Computed values

Within mBEEF, ordered Sn0.5Ge0.5InP2 (Fmm2) is found to have a density of states within about 0.2 eV of the Fermi level of 0.094 states/eV per atom.
Zr2WSe3Te3 (Cm) (under 4 GPa) was studied in hybrid DFT (HSE06), where its density of states within about 0.2 eV of the Fermi level equals 0.351 states/eV per atom.
Within DFT-LDA, Al4AuNi (P3m1) (constrained to the NiCuAl4 lattice) (remark: doubtful) is found to have a density of states within about 0.2 eV of the Fermi level of 0.312 states/eV per atom.
Within DFT (r2SCAN), BiCdTl3 (P2_1/m) (remark: doubtful) is found to have a density of states within about 0.2 eV of the Fermi level of 0.362 states/eV per atom.
Within OFR2, PbSiGe2 (Amm2) (-0.8% uniaxial strain parallel to [100]) is found to have a density of states within about 0.2 eV of the Fermi level of 0.078 states/eV per atom.
Cd3SeTe2 (Immm) was studied in WC, where its density of states within about 0.2 eV of the Fermi level equals 0.385 states/eV per atom.
AlHf2Si2 (Immm) was studied in DFT (r2SCAN), where its density of states within about 0.2 eV of the Fermi level equals 0.389 states/eV per atom.
Within DFT (PBEsol), AuPd3Hf4 (Pm) is found to have a density of states within about 0.2 eV of the Fermi level of 0.921 states/eV per atom.
Within optB86b-vdW, Ga6Ag2AuPd (P2) is found to have a density of states within about 0.2 eV of the Fermi level of 0.334 states/eV per atom.
CoTa2Si2 (P4/mbm) was studied in DFT (PBEsol), where its density of states within about 0.2 eV of the Fermi level equals 0.818 states/eV per atom, its shear modulus (Hill average) equals 106.2 GPa, its Young's modulus (Hill average) equals 275.5 GPa, its elastic constant C11 equals 366.8 GPa, its elastic constant C12 equals 143.3 GPa and its elastic constant C13 equals 184.0 GPa.
Within DFT (PBEsol), Ga2Zr2Fe (P4/mbm) is found to have a density of states within about 0.2 eV of the Fermi level of 0.684 states/eV per atom, a spin polarisation near the Fermi level of -15.60 % and a largest spin moment on one atom of 1.776 μB.
Within hybrid DFT (HSE06), FeGe2 (C2/m) is found to have a density of states within about 0.2 eV of the Fermi level of 0.243 states/eV per atom, a spin polarisation near the Fermi level of -9.05 % and a largest spin moment on one atom of 1.773 μB. Experiment gives FeGe2 (I4/mcm) an ordered moment of 1 μB (for Fe, 4.2 K, approximate).
Zr4B3C (Pm-3m) was studied in DFT (PBEsol), where its density of states within about 0.2 eV of the Fermi level equals 0.476 states/eV per atom, its shear modulus (Hill average) equals 107.8 GPa, its Young's modulus (Hill average) equals 270.6 GPa, its elastic constant C11 equals 405.5 GPa, its elastic constant C12 equals 73.20 GPa and its elastic constant C44 equals 80.16 GPa.
Pt (Fm-3m) (-3.6% uniaxial strain along [001]) was studied in LAK, where its density of states within about 0.2 eV of the Fermi level equals 1.818 states/eV per atom, its mean Fermi velocity equals 4.065 10⁵ m/s, its energy relative to the unstrained cell equals 3.626 meV/atom and its uniaxial stress, positive in tension equals -2.194 GPa.
PdPtB (P2/m) (+2.25% biaxial strain in the (001) plane) was studied in OFR2, where its density of states within about 0.2 eV of the Fermi level equals 0.293 states/eV per atom.
ordered In0.5Al0.5P0.5As0.5 (I4_1md) was studied in DFT (r2SCAN), where its density of states within about 0.2 eV of the Fermi level equals 0.333 states/eV per atom.
CuPtZr3Hf3 (R3) was studied in HSE12s+SOC, where its density of states within about 0.2 eV of the Fermi level equals 0.796 states/eV per atom.
Ir3Ta (I4/mmm) was studied in vdW-DF-cx, where its density of states within about 0.2 eV of the Fermi level equals 0.548 states/eV per atom.
Ni2CaSb2 (P4/nmm) was studied in WC, where its density of states within about 0.2 eV of the Fermi level equals 0.554 states/eV per atom.
Within hybrid DFT (HSE06), Pb3ZnPd4Sr2 (P-4m2) is found to have a density of states within about 0.2 eV of the Fermi level of 0.417 states/eV per atom.
Within DFT (r2SCAN), Zn5Au2Pd (I4/mmm) is found to have a density of states within about 0.2 eV of the Fermi level of 0.206 states/eV per atom.
Pd3S (Cmcm) ((010) in-plane biaxial strain of -1%) was studied in hybrid DFT (HSE06), where its density of states within about 0.2 eV of the Fermi level equals 0.192 states/eV per atom.
Cr2YSi2 (I4/mmm) ((001) in-plane biaxial strain of +2%) was studied in hybrid DFT (HSE06), where its density of states within about 0.2 eV of the Fermi level equals 0.289 states/eV per atom and its largest spin moment on one atom equals 3.351 μB.
Within OFR2, RhIrMoAl (Pmmm) is found to have a density of states within about 0.2 eV of the Fermi level of 1.031 states/eV per atom and a mean Fermi velocity of 3.197 10⁵ m/s.